Computed values

compound & symmetry & case & method & result \\
\hline
B2AsSb & P-4m2, #115 & - & PBE & bulk modulus 112 GPa \\
purple gold (AuAl2) & - & on the lattice of AuGa2 & PW91+SOC & density of states within about 0.2 eV of the Fermi level 0.314 states/eV per atom; mean Fermi velocity 10.11 10⁵ m/s \\